We ran LDA (VWN) on ErOH (#216) and found that its net moment is 1.00 μB/atom.
When FeInO₄ (#14) is calculated with MACE-MPA-0 (machine-learned potential), the volume is 11.8 Å³/atom.